First-principles data

Calculations on RbSO₂F (rubidium fluorosulfite) in P2₁/m ((001) in-plane biaxial strain of +1%) with PBEsol+D3 yield a hole effective mass m_h* harmonically averaged over directions of 3.944 m_e, an elastic strain energy of 0.701 meV/atom and an average in-plane stress (σ_xx + σ_yy)/2 (tensile > 0) of 0.627 GPa.
With WC, we obtain for Cd₄HgZnS₆ in Cm a hole effective mass m_h* harmonically averaged over directions of 0.221 m_e.